Calculated properties

a free-standing (001) film of 2 cation layers cut from antipolar orthorhombic (Pbca) HfO2, indexed on a 10.0 × 5.2 × 5.0 Å cell, bare / HSE06 on r²SCAN+rVV10 geometries (remark: not checked against measurements; the film left that phase as it relaxed, and what it became depends on the search) / surface excess energy per unit area relative to the parent crystal, averaged over both sides: 1.277 J m⁻² / relative energy with the bulk monoclinic (P21/c) phase set to zero: 1094.7 meV per cation / absolute electrostatic potential energy difference between the vacuum regions on either side of the slab: 0.00 eV
β-Si$_{3}$N$_{4}$ (P6$_{3}$/m), substitutional Re on the Si site, net spin 1 μB at charge +2 and 2 μB at charge +1 / DD-r²SCAN + one-dimensional multiphonon theory with HSE06 coupling (remark: other routes probably dominate; such values missed their lab check badly, and real capture can be far faster) / hole trapping cross-section at room temperature, direct multiphonon mechanism, trap charge +1 before capture: 2.2e-21 cm²
a 3-atom Al cluster on Si(111), with one H on each top Si atom, lowest flat-lying form / r²SCAN+rVV10 (remark: the flat form may be barely stable, or a saddle; the flat form isn't level) / minimum Al–Al distance within the cluster: 2.65 angstrom / min. distance to a surface hydrogen atom: 1.88 angstrom / μ$_{spin}$(cluster), Hirshfeld: 0.4 μ_B / E$_{adh}$, frozen free-cluster reference (positive = bound): 1.17 eV
amorphous oxide with a metal composition of In:Ga:Zn = 2:1:2, O atom (bonded to 3 Zn; 3.48 Å from the defect) at an O vacancy holding two H (charge 0; as two H on metals; the missing O was bonded to 2 In and 2 Zn; nearest metals In at 2.2 Å, In at 2.2 Å, Zn at 2.6 Å, Zn at 3.1 Å and In at 3.7 Å) / DFT (r2SCAN) (remark: not checked against measurements; a learned potential made the glass; with the core hole its sign may differ) / initial-state O 1s core-level binding energy shift relative to the O average in the defect-free film: -0.12 eV / initial-state O 1s core-level shift (CLS) from the same atom's binding energy in the pristine structure: -0.22 eV
Fe (Im$\bar{3}$m), (110) cleavage through a layer of substitutional Cu on Fe sites, 4.55 Cu per nm² or 1 per 4 primitive cells of the plane, neutral cell, cut between atomic planes 1.97 Å apart / DFT (PBEsol) / traction at a rigid opening displacement of 0.25 Å: 28.6 GPa / traction at a rigid opening displacement of 0.45 Å: 35.9 GPa / traction at a rigid opening displacement of 0.55 Å: 36.6 GPa / traction at a rigid opening displacement of 0.65 Å: 35.9 GPa / traction at a rigid opening displacement of 0.9 Å: 31.2 GPa / traction at a rigid opening displacement of 1.4 Å: 19.2 GPa
gas-phase electron–CHCl$_{2}$I collision process yielding the CCl$_{2}$I⁺ fragment ion, a neutral H atom and 2 free electrons / B2GP-PLYP-D3(BJ)//ωB97X-D3(BJ) (remark: this method's mean absolute error is over its lab check's limit) / thermochemical threshold E$_{th}$(0 K): 11.57 eV
interstitial hydrogen in low-density amorphous InGaZnO$_{4}$ (4.75 g/cm³), 32 sampled sites that can trap electrons, Fermi level at the conduction band minimum / DFT (r2SCAN) (remark: a learned potential made the glass) / sites stable in the +1 charge state, as a share of all sites: 97 % / sites stable in the -1 charge state, as a share of all sites: 3 %
Sn(OH)$_{3}$-NHSn(OH)$_{3}$ + H$_{2}$O$_{2}$ reaction (aq, Sn–N cleavage, O–O retained, cluster model of oxidized Sn nitride surface), 3 further explicit waters, etchant at 1 mol/L, a path on which the metal first binds the new group / ωB97M-V/C-PCM//B3LYP-D4 (remark: this method missed its lab check; includes the metal's uptake of water; the metal may hold too few waters; forms with a further bridge, which can be much lower, were left out) / ΔG(separated reactants → reactant complex) at 25 °C: -95.2 kJ/mol / Gibbs energy of the first transition state relative to the separated reactants (Sn-O forms, Sn-O breaks and H transfer, 25 °C): 4.9 kJ/mol / Gibbs energy with respect to the infinitely separated reactants of the intermediate with the bond intact and a new group other than water coordinated to the metal at 25 °C: -84.2 kJ/mol / ΔG‡(TS2) with respect to the separated reactants for Sn–N bond scission at 25 °C: -30.6 kJ/mol / ΔG$_{PC}$ relative to isolated reactants (T = 25 °C): -91.6 kJ/mol
ZrSi2 (Cmcm), Zr on Si's site paired with one Si vacancy / r²SCAN + transition-state theory with r²SCAN vibrations (remark: this method missed its lab check on diffusion in compounds) / log₁₀ of the defect's own diffusivity parallel to c (cm²/s, not multiplied by defect concentration) at 300 °C: -19.4
initially bare Si0.5Ge0.5(100), with buckled dimers (p(2×2)), after adsorbing 9.8 Br per nm², 1.23 nm² cell / r²SCAN+rVV10 (remark: a rebuilt layer, which a real surface needn't reach; one random arrangement of the alloy; this method missed its lab check on level shifts) / vacuum level offset between the modified and unmodified surfaces (modified minus unmodified), referenced to the bulk-like region of the slab: 0.13 eV
gaseous Al(C2H5)2(MeCp), 10 Pa in 100 Pa of N2 / unimolecular rate theory on CCSD(T)//PBE0-D3(BJ) (remark: the same calculation in ωB97M-V missed its lab check on main-group rates) / lg(k/s⁻¹) at 100 °C, total for one-step unimolecular decomposition: -10.2 / lg(k/s⁻¹) at 200 °C, total for one-step unimolecular decomposition: -5.3 / lg(k/s⁻¹) at 300 °C, total for one-step unimolecular decomposition: -2.1 / lg(k/s⁻¹) at 400 °C, total for one-step unimolecular decomposition: 0.1 / temperature at which the total single-step unimolecular decomposition rate constant reaches 0.01 s⁻¹: 305 °C
CoSi2 (Fm-3m), V on Si's site / LAK + defect scattering theory (remark: not checked against measurements) / dilute-limit defect resistivity per at.%: 9.62 μΩ cm per at.%
a-SiCN:H with 39 at.% H (modeled as Si$_{36}$N$_{22}$C$_{28}$H$_{54}$), one Xe atom / PBE0-D3(BJ) on r²SCAN+rVV10 geometries (remark: not checked against measurements; the glass is a bond-switching model) / median permeation activation energy E$_{P}$ (5 cells, maximum along the most favorable pathway through the glass, measured from the free gas): 1.25 eV / median migration energy E$_{m}$ of 5 model cells (deepest site to the peak of the lowest-barrier path across the glass): 1.40 eV
amorphous In-Ga oxide (In:Ga = 1:5), Ga atom (neighbours O at 1.78, 1.84 and 1.87 Å; nearest metal In at 2.67 Å; 2.27 Å from the defect) at an O vacancy holding one H (charge 0; as H on metal; the missing O was bonded to 1 In and 2 Ga; nearest metals In at 1.9 Å, Ga at 2.0 Å, Ga at 2.3 Å, Ga at 3.2 Å and Ga at 3.6 Å) / HSE06 on r²SCAN geometries (remark: not checked against measurements; a learned potential made the glass; this method's Ga and In couplings were 30 to 70% too small in two measured radicals; the isotropic part lacks core polarization; this form is never the stable one in HSE06) / ⁶⁹Ga isotropic hyperfine coupling constant: 1122 MHz / gallium-69 principal hyperfine value of least magnitude: 1058 MHz / principal ⁶⁹Ga hyperfine coupling constant of intermediate magnitude: 1060 MHz / gallium-69 principal hyperfine parameter A of largest magnitude: 1249 MHz
gas-phase reaction BaEt2 → BaHEt + C2H4 / ωB97M-V//PBE0-D3(BJ) (remark: not checked against measurements) / ΔH(298 K) of reaction: 94.4 kJ/mol / reaction Gibbs free energy at 298 K and 1 bar: 49 kJ/mol / reaction Gibbs free energy at 500 K and 1 bar: 16 kJ/mol / reaction Gibbs free energy at 700 K and 1 bar: -17 kJ/mol
gas-phase reaction Cr(Me-amd)3 + H2O → Cr(OH)(Me-amd)2 + HMe-amd, Me-amd: N,N'-dimethylacetamidinato / PBE0-D3(BJ) (remark: not checked against measurements; the saddle lies below the separated products; a lower saddle may have been missed; the barrier from the reactants' complex may be much higher) / enthalpy of activation at 298 K (one step, relative to separated reactants): 21.5 kJ/mol / entropy of activation at 298 K and 1 bar (elementary step, from separated reactants): -189 J/(mol K)
single Ru atom adsorbed on graphene / r²SCAN+rVV10 (remark: this method missed its lab check on metal adatoms) / atomic adsorption energy with respect to the isolated atom (negative means binding): -1.402 eV
reaction IrCl(CO)3(g) + 1/6 B2H6(g) → Ir(s) + 1/3 BCl3(g) + 3 CO(g) + 1/2 H2(g) / rev-vdW-DF2 (remark: this method missed its lab check, putting depositions too far uphill) / E$_{elec}$(products) − E$_{elec}$(reactants): 1.47 eV / free energy of reaction, ΔG$_{r}$, at 200 °C and a partial pressure of 1 bar for each gas: -0.42 eV / free energy of reaction, ΔG$_{r}$, at 300 °C and a partial pressure of 1 bar for each gas: -0.76 eV / free energy of reaction, ΔG$_{r}$, at 400 °C and a partial pressure of 1 bar for each gas: -1.11 eV
Ta (Im-3m), free-standing 2.98 nm thick (100) film, 18 atomic layers, 300 K, current along [011] / DFT (r2SCAN) (remark: not checked against measurements) / ballistic conductance per width G/W at -0.2 eV relative to the Fermi level: 58.6 G₀/nm / ballistic conductance per width G/W at -0.1 eV relative to the Fermi level: 54.0 G₀/nm / ballistic conductance per width G/W at +0.1 eV relative to the Fermi level: 45.3 G₀/nm / ballistic conductance per width G/W at +0.2 eV relative to the Fermi level: 42.0 G₀/nm
In-doped polar orthorhombic HfO$_{2}$ (Pca2₁) with In on 18.8% of cation sites and charge-compensating vacancies on 4.69% of O sites, stress-free, one quasi-random Hf26In6O61 cell, single domain, axis 1 the long one and 3 along the polarization as counted from fluorite / DFT (PBEsol) (remark: not checked against measurements; functionals disagree widely) / piezoelectric constant e$_{33}$: 0.11 C m⁻²
Si(001)/SiO$_{2}$/HfO$_{2}$ stack, mean line of the regular O atoms inside the amorphous HfO2 in a stack / PBEsol ΔSCF on HSE06 geometries (remark: one small model of the interface; includes this model's interface dipole) / O 1s core-electron binding-energy shift ΔE$_{b}$ against the interior average of the amorphous SiO$_{2}$ on the top face of the channel: -1.32 eV
BF3 adsorbed on Rh(111) / r²SCAN+rVV10//rev-vdW-DF2 (remark: the same calculation in rev-vdW-DF2 missed its lab check on binding energies; the slab's lower magnetic state isn't used) / ΔG$_{ads}$ (harmonic approximation, 200 °C, 10 Pa): 0.70 eV / ΔG$_{ads}$ (harmonic approximation, 300 °C, 10 Pa): 0.90 eV / ΔG$_{ads}$ (harmonic approximation, 400 °C, 10 Pa): 1.09 eV
bare Mo(110), surface Mo atom (bonded to 10 Mo, and to P of the adsorbate; 0.1 Å above the adsorbate-free surface's top heavy atom) beside reacted PH3 (split into P (on Mo) and 3 × H (on Mo)), coverage 0.89 per nm² / RPBE ΔSCF on r²SCAN+rVV10 geometries (remark: its lab check passed, but had no case like this; other products may be lower) / Mo 3d5/2 core-level binding energy (CLBE, Fermi-level reference, aligned to one measured peak): 227.77 eV / Mo 3d5/2 CLS relative to the substrate component: -0.13 eV
P in place of one Ir atom 4.4 Å below the Al/Ir-terminated IrAl(110) surface / rev-vdW-DF2 (remark: this method missed its lab check on pure metals) / formation energy of substitutional P at the Ir site relative to PH$_{3}$(g) − 3/2 H$_{2}$(g) and Ir(s): 2.89 eV
MoSi$_{2}$ (I4/mmm), freestanding 0.39 nm thick membrane with (001) surface orientation, made, 3 atomic layers, both faces Si-terminated and cut 1.29 Å above the next Mo layer, 300 K, current along [010] / RPBE on rescaled r²SCAN geometries (remark: not checked against measurements; the relaxation wasn't fully converged; functionals differ widely on its moments) / ballistic conductance per unit width: 8.05 G₀/nm / specific ballistic conductance G$_{b}$/A: 1.58 ×10¹⁵ S/m² / ballistic conductance per unit area relative to bulk: 14.2 / conductivity ratio σ/σ$_{bulk}$ assuming equal, constant relaxation times: 11.9 / majority-spin fraction of the ballistic conductance: 51 %
alpha-GeSe (Pnma), Ru interstitial defect / hybrid DFT (HSE06) / shortest Ru–Ge bond length, q = +2: 2.36 angstrom / shortest Ru–Ge bond length, q = 0: 2.38 angstrom / shortest Ru–Ge bond length, q = -1: 2.36 angstrom / shortest Ru–Ge bond length, q = -2: 2.36 angstrom
amorphous Al2SiO5, reaction Si-O + NH3 → Si-NH2 + H-O of one molecule with one Si-O bond, at one 1.57 Å bond picked as typical, with the attacked Si bonded to 4 O, and the leaving O to 1 Si and 1 Al at an angle of 162° to the bond / r²SCAN on r²SCAN+rVV10 geometries (remark: not checked against measurements; a learned potential made the glass; other bonds change too; the search is unsure in glasses with a metal) / energy of the unreacted molecule adjacent to the bond vs. the isolated molecule and guest-free glass: -1.51 eV
Al$_{0.75}$Sc$_{0.25}$N (wurtzite), Mg content 8.33% and Zr content 8.33% of cation sites, stress-free, one quasi-random Al28Sc12Zr4Mg4N48 cell, single domain / r²SCAN+rVV10 (remark: not checked against measurements) / elastic stiffness constant C$_{11}$: 293 GPa / elastic stiffness constant C$_{12}$: 147 GPa / elastic stiffness constant C$_{13}$: 133 GPa / elastic stiffness constant C$_{33}$: 189 GPa / elastic stiffness constant C$_{44}$: 99 GPa
transition state of the gas-phase reaction MoO2Br2 + Si(OH)(OSiH3)3 → MoO(OSi(OSiH3)3)(OH)Br2, singlet path; second reactant: a molecular model of a lone silanol; surface modeled: silica / ωB97X-D3(BJ) / length of the H-O bond being cleaved: 1.27 angstrom / Mayer bond order (MBO) of the H–O bond being broken: 0.35 / bond-forming Mo···O distance: 2.11 angstrom / forming-bond Mo-O Mayer BO: 0.54 / bond-forming H···O distance: 1.17 angstrom / forming-bond H-O Mayer BO: 0.53
SiC (P6$_{3}$mc), one Sb atom in place of Si at a (4,4) stacking fault (quadruple Shockley type) on the (0001) plane, 4H polytype, Zhdanov numbers counted towards the Si face, charge +1, relative to its hexagonal site in the bulk on the polar fault's lower-energy side / PBEsol on rescaled r²SCAN geometries (VASP) (remark: not checked against measurements; uncertain by about 0.01 eV from the potential step across the fault) / relative energy of the site in a hexagonally stacked layer 0.9 Å from the fault centre towards the anion-terminated face: 0.129 eV / site energy ΔE in a cubic stacking environment, 1.6 Å from the centre of the planar defect towards the cation-terminated face: 0.148 eV / relative defect energy ΔE at a cubic (k) site 3.5 Å from the fault mid-plane towards the anion-polar face: 0.117 eV
α-cristobalite SiO$_{2}$(101) with 4.9 Q3 silanols (single Si-OH) per nm², reaction O-SiMe2(NMe2)* + HCOOH → O-SiMe2(O2CH)* + HNMe2 (co-reactant's ligand exchange; following O-H* + SiMe2(NMe2)2 → O-SiMe2(NMe2)* + HNMe2; the grafted Si is bonded to one O of the surface), 1.63 nm² cell / RPBE//r²SCAN+rVV10 (remark: not checked against measurements) / E$_{ads}$ before reaction (negative = bound): 0.06 eV / energy of the separated products relative to the separated reactants: -0.57 eV / energy change from separated reactants to products still adsorbed on the surface: -0.14 eV / E$_{des}$ (product): -0.43 eV
elementary step cyclo[CH(SiI$_{3}$)CHCHCHCH]_ads → cyclo[CH(SiI$_{2}$)CHCHCHCH]_ads + I_ads at the Si-terminated Mo$_{3}$Si(110) surface / harmonic transition-state theory on r²SCAN+rVV10//rev-vdW-DF2 (remark: the same calculation in rev-vdW-DF2 missed its lab check on barriers) / base-10 logarithm of the forward reaction rate constant in s⁻¹ at 200 °C: 8.4 / base-10 logarithm of the forward reaction rate constant in s⁻¹ at 300 °C: 9.2 / base-10 logarithm of the forward reaction rate constant in s⁻¹ at 400 °C: 9.7 / log10 k$_{b}$ (s⁻¹ per site, unit coverages) at 300 °C: 1.1 / log10 of the reaction probability per gas-surface collision at 300 °C: 0.0